r2SCAN run on orthorhombic Zr₄AlIn in #38 finished: bulk modulus B0 = 106 GPa
PBEsol+D3 run on orthorhombic Rb₂CdO₂(001) surface in #60, film thickness 9.4 Å finished: conduction band minimum below the vacuum level = 1.53 eV
HSE06 run on tetragonal Fe₂CoAl₄ in #139, neutral interstitial aluminum, 28-atom host supercell, chemical potentials taken from the elemental phases (remark: doubtful: it includes the strain energy of another functional's geometry) finished: defect formation energy = -1.35 eV
LDA run on rhombohedral Cd₂STe in #160, neutral cadmium-on-tellurium antisite defect (site 2 of 4), 48-atom host supercell, chemical potentials taken from the elemental phases (remark: doubtful: it includes the strain energy of another functional's geometry) finished: defect formation energy = 2.80 eV